Calculated properties

crystal, space group, theory, elastic Debye temperature [K]
YAlIn2F8, P-1, PET-MAD-S 1.6 (machine-learned potential), 271.1
TaVIr2, I-4m2, PBEsol, 333.9